Meep, on r2SCAN predicts that RuGaAl (I4mm, #107) has an extinction ratio of the wire grid at 365 nm of 50.9 dB and a transmission of the wire grid at 365 nm of 60 %. Meep, on r2SCAN with the gap of HSE06 predicts that Hf₄Ti₂RhIr₅Bi₂Sb₄ (P4̄m2, #115) has an extinction ratio of the wire grid at 365 nm of 66.2 dB and a transmission of the wire grid at 365 nm of 57 %. Meep, on r2SCAN predicts that Ba₂Ti₂Fe₂As₄O (I4/mmm, #139) has an extinction ratio of the wire grid at 365 nm of 22.7 dB and a transmission of the wire grid at 365 nm of 66 %. Meep, on r2SCAN+U with the gap of HSE06 gives CoVO4 (I41md) an extinction ratio of the wire grid at 365 nm of 30.3 dB and a transmission of the wire grid at 365 nm of 64 %. Meep, on PBEsol predicts that La₆Al₁₄Sn₁₈Ge₂Sb₁₉ (P3̄m1, #164) (gap: HSE06, wavelength: 365, period: 100, width: 30, height: 150) has an extinction ratio of the wire grid at 365 nm of 43.2 dB and a transmission of the wire grid at 365 nm of 63 %. Meep, on r2SCAN predicts that HfAsTe (Immm, #71) has an extinction ratio of the wire grid at 365 nm of 36.5 dB and a transmission of the wire grid at 365 nm of 63 %. Meep, on r2SCAN gives W₁₂Si₂₃Bi₄As (P4/nmm, #129) (gap: HSE06, wavelength: 365, period: 100, width: 30, height: 100) an extinction ratio of the wire grid at 365 nm of 31.2 dB and a transmission of the wire grid at 365 nm of 72 %. Meep, on r2SCAN+rVV10 with the gap of HSE06 gives LiCdAl₃Sb₄ (P4̄2m, #111) an extinction ratio of the wire grid at 365 nm of 38.9 dB and a transmission of the wire grid at 365 nm of 49 %.